DFT results

## Sc3Ni4Zn2 (C2/m)
mBEEF results
remark: doubtful: it includes the strain energy of another functional's geometry
energy of formation: -0.4 eV/atom

## WCoCu (I4mm)
vdW-DF-cx results
volume: 12 Å³/atom